CH2OH on Ru(0001) precovered with C7H11 (2,4-dimethylpentadienyl) at 1.3 per nm², 1.59 nm² cell, dmpd: 2,4-dimethylpentadienyl by RPBE//rev-vdW-DF2 (remark: the same calculation in rev-vdW-DF2 missed its lab check on clean surfaces) → formation energy referenced to gas-phase CH4, H2O and H2 1.81 eV
HfO2 (space group Pca21), In on Hf's site, charge +1, spin 1, about C1 symmetry, nucleus: Hf with 7 O at 2.03 to 2.18 Å, 3.16 Å from the atom with the most spin by hybrid DFT (HSE06) (remark: a lower, rearranged state exists; the electron may be partly the host's own; the isotropic part lacks core polarization) → principal component of A(¹⁷⁷Hf) with the smallest absolute value -13.5 MHz, ¹⁷⁷Hf HFC principal value A_ii (second largest in magnitude) -14.4 MHz, ¹⁷⁷Hf HFC principal value A_ii (greatest in magnitude) -14.8 MHz
reaction Co(tmeda)Cl2* → CoCl2* + tmeda* on Si-terminated CoSi2(111) precovered with 6.1 I per nm², 1.49 nm² cell, tmeda: tetramethylethylenediamine by harmonic transition-state theory on rev-vdW-DF2 (remark: this method missed its lab check on clean surfaces' barriers; the layer rearranges into a higher form than its reference, and a lower one may exist; the search may have missed a lower arrangement of the layer; getting through the layer probably has a higher barrier; may be too fast, as any rise to the separated fragments isn't counted) → base-10 logarithm of the reaction probability per incident gas molecule at 300 °C, if not blocked by the layer -4.6
single Au atom adsorbed on the Cu(110) surface at a biaxial tensile strain of 3% by DFT-PBEsol (remark: not checked against measurements) → E_d (hopping, easiest direction) 0.382 eV, surface migration energy by the hopping mechanism, second easiest direction 1.209 eV, exchange diffusion barrier with a surface atom 0.417 eV
ClF3 adsorbed on fluorinated bixbyite Y2O3(111), with 3.1 bridging F per nm², coverage 0.52 per nm², reacted: split into F2Cl (on Y) and F (on Y), 1 Cl-F bond opened by RPBE-D3//r2SCAN+rVV10 (remark: not checked against measurements; other products may be lower) → reaction energy for chemisorption from the gas, with reaction at the surface (negative = exothermic) -3.68 eV
calcium- and zirconium-codoped wurtzite GaN, with 16.7% and 16.7% of cation sites occupied, respectively, ε = +2% (biaxial), (0001) film, Ga32Ca8Zr8N48 SQS supercell, collective wurtzite-to-wurtzite inversion via the layered-hexagonal geometry by r2SCAN+rVV10 (remark: not checked against measurements) → ferroelectric switching barrier 244.1 meV per formula unit, energy difference between the reversed and initial states at fixed dopant positions -3.6 meV per formula unit, half of the polarisation reversal 2P_s along the c-axis 102.7 μC cm⁻²
Au (space group Fm-3m), Hf solute atom at an Au lattice site, coherent TB on (111),, relative to the bulk site by PBEsol on rescaled r2SCAN geometries (VASP) (remark: not checked against measurements) → site energy at 0.0 Å from the fault center (hexagonal stacking) 0.042 eV, E_site at d = 2.4 Å from the fault center (cubic layer) -0.005 eV
rhombohedral BaTiO3, Gd_Ba defect, chemical potentials referenced to the elemental phases by hybrid DFT (HSE06) (remark: the guest's 4f shell is frozen; not checked against measurements) → defect formation energy at mid-gap -1.73 eV, equilibrium charge state for a mid-gap Fermi level 1 e, ΔE_f(q = +1) with the Fermi energy at the VBM -3.81 eV
NiSi2 (space group Fm-3m), Co on Ni's site near Ni on Si's site by DFT (r2SCAN) (remark: the real crystal may never be dilute in its defects; probably only metastable against splitting into two defects) → ΔV_rel, 192-site supercell -10.1 Å³, separation between the defect atom and its nearest Si neighbour 2.20 angstrom, Q_Bader(Co), defect atom -1.06 e
tetragonal rutile SnO2, Ni_i defect, defect conc. 1E20/cm3, q = +2, 2 unpaired e⁻, directional avg., excl. free-carrier scattering by r2SCAN + T-matrix and Boltzmann transport (remark: this method missed its lab check on dopants that give free carriers; the defect's scattering is probably a little low; leaves out scattering by the defect's spin or reorientation) → 200 K lattice thermal conductivity 48.0 W m-1 K-1, 400 K lattice thermal conductivity 25.1 W m-1 K-1, 600 K lattice thermal conductivity 17.2 W m-1 K-1
MgAl2O4 spinel (space group Fd-3m), interstitial P by hybrid DFT (HSE06) (remark: a lower state may be missing; the host's gap may be too narrow; this method missed its lab check) → (0/−) CTL above the VBM 5.04 eV, (0/−) CTL below the CBM 2.14 eV
thermal ALD of HfSi on Si-terminated HfSi(210) (axes b < c < a) from Hf(CH3)2Cp2, then Si2Cl6, then H2, doses: 10 Pa for 2 s then 100 Pa for 10 s then 100 Pa for 10 s, with 5 s purges by a mean-field microkinetic model on optB88-vdW//rev-vdW-DF2 (worse than guessing on published processes) (remark: this model missed its lab check; the model has no sink for the precursor's carbon, so any that stays limits growth; some by-products' volatility is assumed; self-limited growth, off the film's composition, with solid HfC favoured) → net GPC (Hf, 400 °C) 0.25 atoms/nm², net GPC (Si, 400 °C) 0.16 atoms/nm²